## polar orthorhombic hafnium(IV) oxide (#29), substitutional titanium impurity at the hafnium site, charge +2, spin 1, about C1 symmetry, nucleus: O with 1 Ti at 1.91 Å and 2 Hf at 2.23 to 2.54 Å, 2.78 Å from the atom with the most spin
HSE results
remark: a lower, rearranged state exists; the electron may be partly the host's own
net p spin on the atom (in its PAW sphere): 0.411 electrons